Simulation summary

Ca2AlTaO6 (P21/c); PBE0; volume per atom: 11.1 Å^3/atom